DFT results

Compound, Case, Functional, Remark, Result
InGaZnO4 in non-crystalline form, "reaction Zn-O + HBr → Zn-Br + H-O of one molecule with one Zn-O bond, at one 1.92 Å bond picked for a low transition state, with the attacked Zn bonded to 4 O, and the leaving O to 2 Ga and 1 Zn at angles of 122° and 123° to the bond, before the molecule comes", r2SCAN+rVV10, a learned potential made the glass, net atomic charge on the attacked Zn (Bader) 1.31 e; net Bader charge on the departing O -1.29 e
amorphous ZnSnO3, "reaction Zn-O + HCl → Zn-Cl + H-O of one molecule with one Zn-O bond, at one 2.01 Å bond picked for a low transition state, with the attacked Zn bonded to 4 O, and the leaving O to 2 Sn and 1 Zn at angles of 98° and 132° to the bond, in the product", r2SCAN+rVV10, a learned potential made the glass; other bonds change too; the molecule falls apart with no barrier, net atomic charge on the attacked Zn (Bader) 1.32 e; net Bader charge on the departing O -1.30 e; Bader charge of the chlorine from the molecule -0.66 e; Bader charge of the transferred hydrogen 0.61 e